Simulation summary

formula & symmetry & system & functional & least direct gap by G0W0 from r2SCAN [eV] & excess of the least direct gap over the band gap by G0W0 from r2SCAN [eV] \\
\hline
Rb$_{2}$Se$_{3}$ & Cmc2$_{1}$ & - & G₀W₀@r2SCAN & 2.25 & 0.07 \\
Sr$_{2}$BaCl$_{6}$ & Immm & start: r²SCAN & G₀W₀@r2SCAN & 8.29 & 0.15 \\
YLaGeI$_{2}$ & R3m & start: r²SCAN & G₀W₀@r2SCAN & 1.07 & 0.20 \\
Pt$_{4}$Ti$_{3}$Sb$_{4}$ & I-42m & start: r²SCAN & G₀W₀@r2SCAN & 1.26 & 0.14 \\